Computed values

With r2SCAN on HSE06 geometries, we obtain for the complex formed by Mg on a lattice site and a C vacancy in diamond (C) (charge -3, spin 1/2, about Ci symmetry, nucleus: C with 3 C at 1.49 to 1.51 Å and 1 Mg at 2.07 Å, with the most spin, mean of 2 alike) a Voronoi atomic spin population ρ of 0.204 electrons.
Calculations on Al on Hf's site next to Si on Hf's site in HfZrO4 in Pc (polar orthorhombic phase, Hf and Zr in alternate (001) planes, charge 0, spin 1/2, about C1 symmetry, nucleus: Si with 4 O at 1.67 to 1.70 Å, part of the defect, 2.86 Å from the atom with the most spin) with PBEsol on HSE06 geometries (remark: a lower, rearranged state exists) yield a Voronoi atomic spin population ρ of -0.001 electrons.
Calculations on Ag incorporated on the Si sublattice in 4H-SiC (4H polytype, charge +1, spin 1, on the hexagonal site of Si, about C1 symmetry, nucleus: C with 4 Si at 1.88 to 1.89 Å, 2.9 Å from the atom with the most spin, mean of 2 alike) with r2SCAN on HSE06 geometries yield a Voronoi atomic spin population ρ of 0.039 electrons.
With DD-PBE0 on HSE06 geometries, we obtain for the complex formed by Y incorporated on the La sublattice and a native O interstitial in A-La₂O₃ (charge -1, spin 1/2, about Cs symmetry, nucleus: La with 7 O at 2.28 to 2.77 Å, 4.65 Å from the atom with the most spin) (remark: this charge is never the stable one) a Voronoi atomic spin population ρ of 0.002 electrons.
With r2SCAN on HSE06 geometries, we obtain for Ag incorporated on the Si sublattice in zinc-blende SiGe in F4̄3m (an ordered alloy, charge 0, spin 1/2, about Cs symmetry, nucleus: Si with 4 Ge at 2.40 to 2.42 Å, 2.4 Å from the atom with the most spin, mean of 2 alike) (remark: not the lowest state that a search found; not HSE06's ground state; may be spin-contaminated; sensitive to the k-mesh) a Voronoi atomic spin population ρ of -0.009 electrons.
Calculations on vanadium incorporated on the Si sublattice in sinoite (Si₂N₂O) (charge 0, spin 1/2, about C1 symmetry, nucleus: Si with 1 O at 1.62 Å and 3 N at 1.70 to 1.73 Å, 3.01 Å from the atom with the most spin) with r2SCAN on HSE06 geometries yield a Voronoi atomic spin population ρ of 0.004 electrons.
Calculations on the complex formed by S incorporated on the O sublattice and an interstitial F atom in baddeleyite-type HfO₂ (charge 0, spin 1/2, on the O site with 3 Hf at a mean 2.08 Å, about C1 symmetry, nucleus: Hf with 7 O at 2.04 to 2.24 Å, 4.08 Å from the atom with the most spin) with r2SCAN on HSE06 geometries (remark: this charge is never the stable one) yield a Voronoi atomic spin population ρ of 0.007 electrons.
With DFT-HSE06, we obtain for the complex formed by N incorporated on the O sublattice and Sc incorporated on the Zr sublattice in baddeleyite (ZrO₂) (charge -1, spin 1/2, on the O site with 4 Zr at a mean 2.21 Å, about C1 symmetry, nucleus: Sc with 6 O at 2.03 to 2.26 Å and 1 N at 2.56 Å, part of the defect, 2.56 Å from the atom with the most spin) (remark: this charge is never the stable one) a Voronoi atomic spin population ρ of 0.022 electrons, a spin-up minus spin-down p occupation in the atom's PAW sphere of 0.003 electrons and a d-orbital spin population in the atom's PAW sphere of 0.014 electrons.
With DFT-HSE06, we obtain for the complex formed by Sn on a lattice site and an interstitial Co atom in Si-I (charge +1, spin 1, about C2v symmetry, nucleus: Si with 4 Si at 2.35 to 2.36 Å, 4.48 Å from the atom with the most spin, mean of 2 alike) a Voronoi atomic spin population ρ of 0.005 electrons, a spin-up minus spin-down s occupation in the atom's PAW sphere of 0.001 electrons and a spin-up minus spin-down p occupation in the atom's PAW sphere of 0.002 electrons.
With r2SCAN on HSE06 geometries, we obtain for the complex formed by C incorporated on the N sublattice and a Si-on-N antisite in beta-Si₃N₄ in P6₃/m (charge +1, spin 1/2, on the N site with 3 Si at a mean 1.73 Å and the N site with 3 Si at a mean 1.73 Å, about C1 symmetry, nucleus: C with 4 Si at 1.86 to 1.88 Å, part of the defect, 1.88 Å from the atom with the most spin) (remark: this charge is never the stable one) a Voronoi atomic spin population ρ of 0.002 electrons.
With DD-PBE0 on HSE06 geometries, we obtain for the complex formed by N incorporated on the As sublattice and O incorporated on the As sublattice in ZB GaAs (charge 0, spin 1/2, about Cs symmetry, nucleus: Ga with 4 As at 2.45 to 2.46 Å, 4.06 Å from the atom with the most spin, mean of 2 alike) (remark: this charge is never the stable one) a Voronoi atomic spin population ρ of 0.022 electrons.
With PBEsol on HSE06 geometries, we obtain for an interstitial Fe atom in diamond-cubic Ge (at the measured lattice, charge +1, spin 3/2, about C3v symmetry, nucleus: Ge with 4 Ge at 2.43 to 2.49 Å and 1 Fe at 2.57 Å, 2.57 Å from the atom with the most spin) a Voronoi atomic spin population ρ of 0.020 electrons.
Calculations on the complex formed by Ge incorporated on the Si sublattice and Mg incorporated on the Si sublattice in low quartz (SiO₂) (charge -1, spin 1/2, about C1 symmetry, nucleus: Si with 4 O at 1.61 to 1.62 Å, 5.78 Å from the atom with the most spin) with DFT-HSE06 (remark: HSE06, which gave the structure, may spread the hole too far) yield a Voronoi atomic spin population ρ of 0.000 electrons.
Calculations on the complex formed by N incorporated on the P sublattice and O incorporated on the P sublattice in cubic InP in F4̄3m (charge 0, spin 1/2, about Cs symmetry, nucleus: In with 1 N at 2.23 Å and 3 P at 2.58 to 2.59 Å, 3.72 Å from the atom with the most spin) with DD-PBE0 on HSE06 geometries yield a Voronoi atomic spin population ρ of 0.018 electrons.
With DD-PBE0 on HSE06 geometries, we obtain for the complex formed by F incorporated on the O sublattice and N incorporated on the O sublattice in zircon-type HfSiO₄ (charge +1, spin 1/2, about Cs symmetry, nucleus: Si with 3 O at 1.62 to 1.63 Å and 1 N at 1.74 Å, 1.74 Å from the atom with the most spin) a Voronoi atomic spin population ρ of 0.014 electrons.
Calculations on Pt incorporated on the Al sublattice in w-AlN (charge +1, spin 1, about C3v symmetry, nucleus: Al with 4 N at 1.87 to 1.91 Å, 2.99 Å from the atom with the most spin, mean of 3 alike) with r2SCAN on HSE06 geometries yield a Voronoi atomic spin population ρ of 0.001 electrons.